Calculated properties

Mg3CdTe4 in P-43m, As on Te's site, an ordered alloy, with the pure elements as reservoirs; HSE06 (remark: not checked against measurements); formation energy with the Fermi level at midgap: 1.48 eV; equilibrium charge state for a mid-gap Fermi level: -1 e; defect formation energy ΔH$_{D}$,q (q = +1, E$_{F}$ = E$_{V}$): 1.63 eV; defect formation energy ΔH$_{D}$,q (q = -1, E$_{F}$ = E$_{V}$): 2.85 eV
zinc-blende InSb in F-43m, Rh on In's site, with the pure elements as reservoirs; rev-vdW-DF2 with HSE06 band edges (remark: an unsure finite-size correction; not checked against measurements); formation energy with the Fermi level at midgap: 1.03 eV; equilibrium charge state for a mid-gap Fermi level: 0.00 e
Cu2O in Pn-3m, interstitial Mn, with the pure elements as reservoirs; rev-vdW-DF2 with HSE06 band edges (remark: a lower state may be missing; the guest may have taken a host atom's site; not checked against measurements); formation energy with the Fermi level at midgap: 1.51 eV; equilibrium charge state for a mid-gap Fermi level: 1 e
α-As$_{2}$Se$_{3}$, lithium-for-arsenic substitution, on the 4e site with 3 Se neighbours at a mean 2.42 Å, with the pure elements as reservoirs; rev-vdW-DF2 with HSE06 band edges (remark: not checked against measurements); formation energy with the Fermi level at midgap: -0.62 eV; equilibrium charge state for a mid-gap Fermi level: 0.00 e
ordered Mg$_{0.5}$Zn$_{0.5}$O in Pmc2$_{1}$, indium-for-magnesium substitution, an ordered alloy, with the pure elements as reservoirs; HSE06 (remark: a lower state may be missing; not checked against measurements); formation energy with the Fermi level at midgap: 2.12 eV; equilibrium charge state for a mid-gap Fermi level: 1 e; defect formation energy ΔH$_{D}$,q (q = +1, E$_{F}$ = E$_{V}$): 0.19 eV
In3AlAs4 in P-43m, Se on As's site, an ordered alloy, with the pure elements as reservoirs; HSE06 (remark: not checked against measurements); formation energy with the Fermi level at midgap: -0.72 eV; equilibrium charge state for a mid-gap Fermi level: 1 e; defect formation energy ΔH$_{D}$,q (q = +1, E$_{F}$ = E$_{V}$): -1.24 eV
BiSbTe$_{3}$ in P2/m, strontium-for-bismuth substitution, an ordered alloy, with the pure elements as reservoirs; r2SCAN+rVV10 with HSE06 band edges (remark: an unsure finite-size correction; not checked against measurements); formation energy with the Fermi level at midgap: -2.95 eV; equilibrium charge state for a mid-gap Fermi level: -1 e
zinc-blende GaP in F$\bar{4}$3m, erbium-for-gallium substitution, with the pure elements as reservoirs; r2SCAN with HSE06 band edges (remark: the guest's 4f shell is frozen; not checked against measurements); formation energy with the Fermi level at midgap: -0.21 eV; equilibrium charge state for a mid-gap Fermi level: 0.00 e
anosovite-type Ta$_{3}$N$_{5}$, potassium interstitial defect, with the pure elements as reservoirs; r2SCAN with HSE06 band edges (remark: a lower state may be missing; not checked against measurements); formation energy with the Fermi level at midgap: 0.12 eV; equilibrium charge state for a mid-gap Fermi level: 1 e
Si2CN4 in Aea2, interstitial Ru, with the pure elements as reservoirs; rev-vdW-DF2 with HSE06 band edges (remark: a lower state may be missing; not checked against measurements); formation energy with the Fermi level at midgap: 3.41 eV; equilibrium charge state for a mid-gap Fermi level: 0.00 e
ordered Ga$_{0.25}$Al$_{0.75}$P in P$\bar{4}$3m, hydrogen interstitial defect, an ordered alloy, with the pure elements as reservoirs; rev-vdW-DF2 with HSE06 band edges (remark: a lower state may be missing; not checked against measurements); formation energy with the Fermi level at midgap: 1.30 eV; equilibrium charge state for a mid-gap Fermi level: 1 e
PbZrO3 in Pbam, Sc on Zr's site, with the pure elements as reservoirs; rev-vdW-DF2 with HSE06 band edges (remark: not checked against measurements); formation energy with the Fermi level at midgap: 0.55 eV; equilibrium charge state for a mid-gap Fermi level: -1 e
TiZrPb$_{2}$O$_{6}$ in R3m, cobalt-for-zirconium substitution, with the pure elements as reservoirs; rev-vdW-DF2 with HSE06 band edges (remark: not checked against measurements); formation energy with the Fermi level at midgap: 7.19 eV; equilibrium charge state for a mid-gap Fermi level: -1 e
alpha-As$_{2}$Te$_{3}$, ruthenium interstitial defect, with the pure elements as reservoirs; HSE06 (remark: a lower state may be missing; a hybrid suits this metal reservoir poorly; not checked against measurements); formation energy with the Fermi level at midgap: 0.16 eV; equilibrium charge state for a mid-gap Fermi level: 2 e; defect formation energy ΔH$_{D}$,q (q = +2, E$_{F}$ = E$_{V}$): -0.57 eV; defect formation energy ΔH$_{D}$,q (q = 0, E$_{F}$ = E$_{V}$): 0.25 eV
ordered AlSb$_{0.125}$As$_{0.875}$ in F$\bar{4}$3m, iridium-for-aluminum substitution, an ordered alloy, on the 16e site with 3 As + 1 Sb neighbours at a mean 2.49 Å, in the growth that favours it most, with chemical potentials relative to the elements of -1.58 eV for Ir and -0.53 eV for Al; r2SCAN with HSE06 band edges (remark: not checked against measurements); formation energy with the Fermi level at midgap: 3.74 eV
ordered Ga$_{0.875}$Al$_{0.125}$As in F$\bar{4}$3m, copper interstitial defect, an ordered alloy, with the pure elements as reservoirs; r2SCAN with HSE06 band edges (remark: a lower state may be missing; not checked against measurements); formation energy with the Fermi level at midgap: 1.63 eV; equilibrium charge state for a mid-gap Fermi level: 1 e
ordered Ga$_{0.5}$Al$_{0.5}$Sb in P$\bar{4}$m2, silicon-for-antimony substitution, an ordered alloy, with the pure elements as reservoirs; r2SCAN+rVV10 with HSE06 band edges (remark: not checked against measurements); formation energy with the Fermi level at midgap: 0.80 eV; equilibrium charge state for a mid-gap Fermi level: -1 e
ferroelectric LiNbO3 in R3c, Sc on Li's site, with the pure elements as reservoirs; HSE06 (remark: a hybrid suits this metal reservoir poorly; not checked against measurements); formation energy with the Fermi level at midgap: -5.08 eV; equilibrium charge state for a mid-gap Fermi level: 2 e; defect formation energy ΔH$_{D}$,q (q = +2, E$_{F}$ = E$_{V}$): -10.21 eV; defect formation energy ΔH$_{D}$,q (q = +1, E$_{F}$ = E$_{V}$): -5.69 eV
cubic BAs in F-43m, vanadium (V, which isn't a vacancy) on B's site, with the pure elements as reservoirs; rev-vdW-DF2 with HSE06 band edges (remark: not checked against measurements); formation energy with the Fermi level at midgap: 2.92 eV; equilibrium charge state for a mid-gap Fermi level: 0.00 e
MgZn3Se4 in P-43m, Fe on Mg's site, an ordered alloy, with the pure elements as reservoirs; r2SCAN with HSE06 band edges (remark: not checked against measurements); formation energy with the Fermi level at midgap: 2.36 eV; equilibrium charge state for a mid-gap Fermi level: 0.00 e
Al$_{3}$YN$_{4}$ in Cm, potassium-for-yttrium substitution, an ordered alloy, with the pure elements as reservoirs; r2SCAN with HSE06 band edges (remark: not checked against measurements); formation energy with the Fermi level at midgap: 7.51 eV; equilibrium charge state for a mid-gap Fermi level: -1 e
luzonite Ga$_{0.75}$Al$_{0.25}$As in P$\bar{4}$3m, silicon-for-aluminum substitution, an ordered alloy, with the pure elements as reservoirs; rev-vdW-DF2 with HSE06 band edges (remark: not checked against measurements); formation energy with the Fermi level at midgap: 1.19 eV; equilibrium charge state for a mid-gap Fermi level: 1 e
YAG (Y3Al5O12) in Ia-3d, Co on Al's site, on the 16a site with 6 O neighbours at a mean 1.92 Å, with the pure elements as reservoirs; rev-vdW-DF2 with HSE06 band edges (remark: not checked against measurements); formation energy with the Fermi level at midgap: 5.64 eV; equilibrium charge state for a mid-gap Fermi level: 0.00 e
cubic Sc$_{2}$O$_{3}$, silicon-for-oxygen substitution, with the pure elements as reservoirs; r2SCAN with HSE06 band edges (remark: an unsure finite-size correction; not checked against measurements); formation energy with the Fermi level at midgap: 6.76 eV; equilibrium charge state for a mid-gap Fermi level: 4 e
cubic CdS in F$\bar{4}$3m, iridium-for-cadmium substitution, with the pure elements as reservoirs; rev-vdW-DF2 with HSE06 band edges (remark: not checked against measurements); formation energy with the Fermi level at midgap: 3.30 eV; equilibrium charge state for a mid-gap Fermi level: 1 e
rutile MgF$_{2}$ in P4$_{2}$/mnm, tungsten interstitial defect, with the pure elements as reservoirs; r2SCAN with HSE06 band edges (remark: a lower state may be missing; an unsure finite-size correction; not checked against measurements); formation energy with the Fermi level at midgap: 6.97 eV; equilibrium charge state for a mid-gap Fermi level: 3 e
alpha-GeSe in Pnma, beryllium-for-germanium substitution, with the pure elements as reservoirs; HSE06 (remark: not checked against measurements); formation energy with the Fermi level at midgap: -0.65 eV; equilibrium charge state for a mid-gap Fermi level: 0.00 e; defect formation energy ΔH$_{D}$,q (q = 0, E$_{F}$ = E$_{V}$): -0.65 eV
cubic TiSrO$_{3}$, potassium-for-strontium substitution, with the pure elements as reservoirs; HSE06 (remark: the perfect host is probably unstable at 0 K; not checked against measurements); formation energy with the Fermi level at midgap: 3.74 eV; equilibrium charge state for a mid-gap Fermi level: -1 e; defect formation energy ΔH$_{D}$,q (q = -1, E$_{F}$ = E$_{V}$): 5.40 eV
ordered In$_{0.5}$Al$_{0.5}$P in P$\bar{4}$m2, erbium-for-aluminum substitution, with the pure elements as reservoirs; r2SCAN with HSE06 band edges (remark: the guest's 4f shell is frozen; not checked against measurements); formation energy with the Fermi level at midgap: -0.50 eV; equilibrium charge state for a mid-gap Fermi level: 0.00 e
α-Ga$_{2}$O$_{3}$ in R$\bar{3}$c, sulfur-for-oxygen substitution, with the pure elements as reservoirs; HSE06 (remark: not checked against measurements); formation energy with the Fermi level at midgap: 4.48 eV; equilibrium charge state for a mid-gap Fermi level: 0.00 e; defect formation energy ΔH$_{D}$,q (q = +5, E$_{F}$ = E$_{V}$): -4.72 eV; defect formation energy ΔH$_{D}$,q (q = +4, E$_{F}$ = E$_{V}$): -3.29 eV; defect formation energy ΔH$_{D}$,q (q = 0, E$_{F}$ = E$_{V}$): 4.48 eV
rutile SnO$_{2}$ in P4$_{2}$/mnm, phosphorus-for-oxygen substitution, with the pure elements as reservoirs; rev-vdW-DF2 with HSE06 band edges (remark: an unsure finite-size correction; not checked against measurements); formation energy with the Fermi level at midgap: 1.89 eV; equilibrium charge state for a mid-gap Fermi level: 5 e
tellurobismuthite (Bi$_{2}$Te$_{3}$), sodium-for-bismuth substitution, with the pure elements as reservoirs; rev-vdW-DF2 with HSE06 band edges (remark: not checked against measurements); formation energy with the Fermi level at midgap: -0.50 eV; equilibrium charge state for a mid-gap Fermi level: -2 e